DFT results

According to PBEsol on HSE06 geometries, a Hᵢ-Au_Si pair in c-silicon (charge +1, spin 1/2, about C1 symmetry, nucleus: Si with 3 Si at 2.33 to 2.36 Å and 1 Au at 2.49 Å, with the most spin) (remark: the isotropic part lacks core polarization) has an isotropic ²⁹Si hyperfine coupling a of -69.2 MHz and an axial ²⁹Si hyperfine coupling b (A∥ = a + 2b) of -23.1 MHz.

According to HSE06, a P_Si-O_C pair in 4H-silicon carbide (4H polytype, charge +2, spin 1/2, on the hexagonal site of C and the quasi-cubic site of Si, about Cs symmetry, nucleus: Si with 4 C at 1.86 to 1.91 Å, 2.9 Å from the atom with the most spin, mean of 2 alike) (remark: the isotropic part lacks core polarization) has an isotropic ²⁹Si hyperfine coupling a of -39.1 MHz and an axial ²⁹Si hyperfine coupling b (A∥ = a + 2b) of -4.19 MHz.

At the HSE06 level, Tc_Si in alpha-quartz silica (charge +2, spin 1/2, about C2 symmetry, nucleus: Si with 4 O at 1.60 to 1.64 Å, 4.39 Å from the atom with the most spin, mean of 2 alike) (remark: the isotropic part lacks core polarization) shows an isotropic ²⁹Si hyperfine coupling a of -0.19 MHz and an axial ²⁹Si hyperfine coupling b (A∥ = a + 2b) of -0.18 MHz.

According to DD-PBE0 on HSE06 geometries, Va_Si in zinc-blende Si₀.₅Ge₀.₅ (an ordered alloy, charge -2, spin 1, about C3v symmetry, nucleus: Si with 4 Ge at 2.40 to 2.44 Å, 4.45 Å from the atom with the most spin, mean of 3 alike) (remark: the ground state is unsure; rough, as it's sensitive to the k-mesh; the isotropic part lacks core polarization) has an isotropic ²⁹Si hyperfine coupling a of -4.68 MHz and an axial ²⁹Si hyperfine coupling b (A∥ = a + 2b) of -1.09 MHz.

According to PBEsol on HSE06 geometries, As on N's site in β-Si3N4 [P63/m] (charge +1, spin 1/2, on the N site with 3 Si at a mean 1.73 Å, about C3h symmetry, nucleus: Si with 3 N at 1.70 to 1.71 Å and 1 As at 2.18 Å, 2.18 Å from the atom with the most spin, mean of 3 alike) (remark: this charge is never the stable one; the isotropic part lacks core polarization) has an isotropic ²⁹Si hyperfine coupling a of 14.2 MHz and an axial ²⁹Si hyperfine coupling b (A∥ = a + 2b) of 0.71 MHz.